First-principles data

We ran DFT-r2SCAN on RbSmO₂ [R3̄m] and found that its bulk modulus K is 82 GPa.
When Ta4Fe7Ge6 [Im-3m] is calculated with DFT-r2SCAN, the bulk modulus K is 169 GPa.
We ran DFT-r2SCAN on CsIn(HPO4)2 [P-1] and found that its bulk modulus K is 52 GPa.
When MgB₂S₄O₁₆ [C2/c] is calculated with DFT-r2SCAN, the bulk modulus K is 35 GPa.
We ran DFT-r2SCAN on 1212-type TlSr₂CaCu₂O₇ and found that its bulk modulus K is 128 GPa.
When C4H6ClN3Zn [P21/c] is calculated with r²SCAN+rVV10, the bulk modulus K is 22 GPa.
We ran DFT-r2SCAN on LiZrIrSn [F4̄3m] and found that its bulk modulus K is 150 GPa.
When Mg₃In₂F₈ [C2/m] is calculated with r²SCAN+rVV10, the bulk modulus K is 23 GPa.
We ran DFT-r2SCAN on CrMn₂SnN [P4/mmm] and found that its bulk modulus K is 99 GPa.
When CaSe₂ [C2/c] is calculated with r²SCAN+rVV10, the bulk modulus K is 46 GPa.
We ran DFT-r2SCAN on HfZr6In5 [P2/m] and found that its bulk modulus K is 100 GPa.
When Mg4GaSn [P4/mmm] is calculated with DFT-r2SCAN, the bulk modulus K is 45 GPa.
When HfTi₂P [Cmcm] is calculated with DFT-r2SCAN, the bulk modulus K is 152 GPa.
We ran DFT-r2SCAN on Na₃AgIn₂ [Fd3̄m] and found that its bulk modulus K is 25 GPa.
We ran r²SCAN+rVV10 on Ti2IrTe6 [C2/m] and found that its bulk modulus K is 31 GPa.
We ran DFT-r2SCAN on Zr5CSb3 [P63/mcm] and found that its bulk modulus K is 123 GPa.